We ran r2SCAN+SOC on Sc3Co2Al [P4/mmm] and found that its local orbital moment on Co for spin quantisation along the c axis is 0.042 Bohr magnetons and its orbital magnetic moment of cobalt with spins along the a axis is 0.043 Bohr magnetons.